DFT results

At the DFT (r2SCAN) level, K2LaNb5O15 (P4/mbm) shows a shear modulus of 90.9 GPa, a Young's modulus of 231 GPa, a Poisson ratio of 0.27, a density of 4.90 g/cm³, a hydrostatic bulk modulus of 167 GPa and a universal anisotropy index of 0.39.
According to DFT (r2SCAN), LuRu2 (P63/mmc) has a shear modulus of 49.0 GPa, a Young's modulus of 135 GPa, a Poisson ratio of 0.38, a density of 12.3 g/cm³, a hydrostatic bulk modulus of 190 GPa and a universal anisotropy index of 0.05.